{"compound": "VNbN2", "space_group": "P4/mmm", "method": "HSE", "net spin moment [μ_B/atom]": 0.59}
{"compound": "Al2W3", "space_group": "C2/m", "method": "GGA-PBEsol", "average Al-site bond length (14 nearest neighbors) [Å]": 2.888}